DFT results

Task: estimate the RPBE result for a single Pd adatom at a B step (with a triangular microfacet) of Pd(111) (remark: the same calculation in r2SCAN+rVV10 missed its lab check on barriers; the slab's magnetism may be an artefact).
Answer: energy barrier for adatom hops across the upper terrace 0.111 eV, diffusion barrier for hopping along the lower step edge 0.395 eV, step-edge crossing barrier for a downward hop, referenced to the adatom at the upper edge 0.518 eV, ΔEES for the hopping mechanism, ETS(descent) − ETS(terrace) 0.429 eV, push-out barrier for step descent, from the upper edge 0.272 eV and saddle-point energy for step descent by exchange relative to the terrace-diffusion saddle point 0.183 eV

Q: What does RPBE give for a single Al adatom at a type-A step edge (square microfacet) of Co(0001) (remark: the same calculation in r2SCAN+rVV10 missed its lab check on barriers)?
A: The energy barrier for adatom hops across the upper terrace is 0.033 eV, the diffusion barrier for hopping along the lower step edge is 0.312 eV, the step-edge crossing barrier for a downward hop, referenced to the adatom at the upper edge is 0.503 eV, the ΔEES for the hopping mechanism, ETS(descent) − ETS(terrace) is 0.497 eV, the push-out barrier for step descent, from the upper edge is 0.406 eV and the saddle-point energy for step descent by exchange relative to the terrace-diffusion saddle point is 0.401 eV.